Simulation summary

* Ti substituting for Sc at the coincidence interface of Al$_3$Sc(111) with N-terminated TiN(111), one solute atom per 0.87 nm², matched at 1:4 surface cells, rotated by 0°, TiN strained by -3.4% and -3.4%: r2SCAN (remark: not checked against measurements; an idealized interface, with no sites tried inside the TiN) ΔE$_{seg}$ for the lowest-energy segregation site, bulk Al$_3$Sc substitutional reference (negative = attractive) -0.02 eV